r2SCAN gives anti-CdI2-type OTi2 in P-3m1 (+2% uniaxial strain along [1-100], other dimensions held) (remark: without LO-TO splitting) a highest optical phonon frequency at Γ of 484 cm^-1. EAM (force field) gives orthorhombic AlMo2W in Ama2 (remark: without LO-TO splitting) a highest optical phonon frequency at Γ of 326 cm^-1. PET-MAD-S 1.6 (machine-learned potential) predicts that CdZnSSe in P3m1 has a min. optical phonon freq. at Γ (imag. as negative) of 27.09 cm^-1. PBEsol predicts that rhombohedral Se3SiZn in R-3 has an elastic stiffness c13 of 10.64 GPa, an elastic stiffness c33 of 24.63 GPa, an elastic stiffness c44 of 4.47 GPa and a Poisson's ratio (Voigt–Reuss–Hill average) of 0.295. PBEsol predicts that orthorhombic NiPdTi5V in Pmm2 has a min. optical phonon freq. at Γ (imag. as negative) of 147.8 cm^-1. revTPSS predicts that cubic NZnZr3 in Pm-3m has an average DOS within approximately ±0.2 eV of the Fermi level of 0.505 states/eV per atom. PBE0+SOC gives monoclinic Ba3MoO6 in C2/m (-1% biaxial strain in the (010) plane) a calculated Eg^dir of 4.498 eV. N12 predicts that BaCa3Ge8 in R32 (-4.5% uniaxial strain along [0001]) has a min. optical phonon freq. at Γ (imag. as negative) of -47.09 cm^-1.